SrAl₃B [P4mm, #99] by r2SCAN → volume 19.5 Å³ per atom